formula & symmetry & case & functional & remark & top zone-centre optical mode [cm⁻¹] \\
\hline
MgPdZn2 & P4/mmm & - & r2SCAN meta-GGA & without LO-TO splitting & 293 \\
Mn2CoGe & F-43m & +1.5% uniaxial strain along [001], other dimensions held & r2SCAN meta-GGA & without LO-TO splitting & 267 \\
orthorhombic InAu2Sb & #47 & - & DFT-LDA & without LO-TO splitting & 161 \\
tetragonal Hf5Cd & #123 & -1% uniaxial strain along [100] & DFT (PBEsol) & without LO-TO splitting & 143 \\
trigonal BaIrPdO6 & #149 & -0.8% biaxial strain in the (0001) plane & r2SCAN meta-GGA & without LO-TO splitting & 697 \\
Li2ScGaSe4 & I-4 & - & r2SCAN meta-GGA & without LO-TO splitting & 329 \\
triclinic CdZnSi2SbP3 & #1 & - & DFT (PBEsol) & without LO-TO splitting & 466 \\
rhombohedral La2GaTe & #166 & - & PET-MAD-S 1.6 (machine-learned potential) & without LO-TO splitting & 122 \\
rhombohedral TlCu2InCl6 & #148 & at 2 GPa & DFT (PBEsol) & without LO-TO splitting & 302 \\
hexagonal SrIrZn & #187 & - & DFT (PBEsol) & without LO-TO splitting & 235 \\
trigonal Cd3Zn3S4Te2 & #156 & - & DFT (PBEsol) & without LO-TO splitting & 325 \\
orthorhombic Zn2SSe & #31 & - & DFT (PBEsol) & without LO-TO splitting & 316 \\
rhombohedral Ta4W & #166 & on the lattice of V4W & PET-OMat-S (machine-learned potential) & without LO-TO splitting & 248 \\
monoclinic In2Te & #12 & - & r2SCAN meta-GGA & doubtful; without LO-TO splitting & 109 \\
Ti2MoPd & P4/mmm & - & PET-MAD-S 1.6 (machine-learned potential) & without LO-TO splitting & 300 \\
hexagonal NbAgRu & #194 & on the lattice of NbCuAg & r2SCAN meta-GGA & without LO-TO splitting & 278 \\